First-principles data

crystal, space group, system, functional, remark, square-wire resistivity at 295 K and 5 nm linewidth [micro-ohm cm], square-wire resistivity at 295 K and 10 nm linewidth [micro-ohm cm], square-wire resistivity at 295 K and 20 nm linewidth [micro-ohm cm]
NbRh₃, "P6₃/mmc, #194", "monocrystalline with (112̄0) top facet, current flow in the plane of that facet and normal to [0001], zero surface specularity", r²SCAN + a Boltzmann size-effect model, not checked against measurements; its bulk resistivity comes from a calculation that missed its lab check, 28.1, 20.1, 15.7
CrB-type scandium monosilicide, "Cmcm, #63", "monocrystalline with (001) top facet, current flow in the plane of that facet and normal to [100], zero surface specularity", r²SCAN + a Boltzmann size-effect model, not checked against measurements; its bulk resistivity comes from a calculation that missed its lab check, 113, 69.0, 47.9